First-principles data

| crystal | symmetry | theory | E_form [eV per atom] |
|---|---|---|---|
| orthorhombic CaSnO3 | Imma, no. 74 | PBEsol | -2.35 |
| monoclinic Ba2Bi2O5 | P21/c, no. 14 | MACE-MPA-0+D3(BJ) (machine-learned potential) | -2.14 |
| tetragonal Pd2AuIn | P4/mmm, no. 123 | rev-vdW-DF2 | -0.43 |
| tetragonal Ca4AsSe2Cl | I4/mmm, no. 139 | r2SCAN+D3(BJ) | -2.17 |